{"compound": "Ti/InAs (100) metal-semiconductor junction", "method": "r²SCAN", "interface energy [J/m²]": -0.983}
{"compound": "P-43m Cu3TaS4(110) on Fd-3m Si(110), fit 3", "method": "r²SCAN+rVV10 with HSE06 band edges", "valence offset (film less substrate) [eV]": -0.988, "conduction offset (film less substrate) [eV]": 0.743}